According to r2SCAN, an O atom (bonded to 3 In; 2.77 Å from the defect) at an O vacancy holding one H (charge -1; as H on metal; the missing O was bonded to 2 In and 1 Ga; nearest metals Ga at 1.7 Å, In at 1.8 Å, In at 2.2 Å, Ga at 3.3 Å and Zn at 3.5 Å) in amorphous InGaZnO4 (cooled at 3 K/ps) (remark: not checked against measurements; a learned potential made the glass; it may ionize in a larger cell; metals trap two of the electrons, and in HSE06 such forms are almost never as stable as charge +1; without the cell's charged background, about 0.2 eV higher per unit of positive charge; with the core hole its sign may differ) has an initial-state ΔBE(O 1s) vs. the O mean in the defect-free film of -0.30 eV and an O 1s BE shift (initial state only, same atom, defective minus pristine) of 0.16 eV.